r2SCAN predicts that Pu$_{2}$Pt$_{3}$Si$_{5}$ (Ibam) has a volume of 17 Å³/atom.
r2SCAN gives SrPtIn2 (Cmcm) a volume of 25 Å³/atom.